## In$_{4}$Sn$_{3}$O$_{12}$ (space group #1)
HISS results
calculated largest spacing between adjacent energy levels near the Fermi level: 4.072 eV
calculated energy of the lowest unoccupied state relative to the highest occupied state: 4.072 eV
experimental value: In4Sn3O12 (phase not stated): optical gap 3.5 eV (film, 1e+21 carriers per cm³, 298 K, rough value, sputtered at room temperature, degenerate n-type, optical transmission)